First-principles data

Q: What does r2SCAN+rVV10 give for a free-standing (10-10) film of 6 cation layers cut from wurtzite (P63mc) AlN (3×2 cell, bare, doped with 1 Lu for Al per 92 Å² cell, dopants in the outermost cation layer) (remark: not checked against measurements)?
A: The average effective coordination number (ECN) of lutetium atoms is 3.0, the mean distance from Lu to its bonded neighbours is 2.098 Å, the average atoms-in-molecules (AIM) charge on lutetium is 1.88 e and the mean bond-vector change far from the dopant atoms is 0.00 Å.